When TiSe$_2$Br$_2$ in C2/m, #12 is calculated with HSE06+D3, the mean distance from the Ti site to its 8 nearest neighbours is 2.642 Å.